According to r²SCAN+rVV10, adsorption system of Pt(PF₃)₄ on hydroxylated Al₂O₃(0001) (α phase), 15.3 bridging OH nm^-2 (coverage 0.73 per nm², intact) has a shortest nonbonded F···H distance between adsorbate F and surface H of 2.36 Å. At the r²SCAN+rVV10 level, CF4 adsorbed on amorphous SiO2 with 4.1 Si-CH3 per nm² (coverage 0.69 per nm², intact) (remark: one small patch, and a learned potential made the glass) shows a shortest nonbonded F···H distance between adsorbate F and surface H of 2.55 Å and a largest change in C-F bond length on adsorption of -0.006 Å.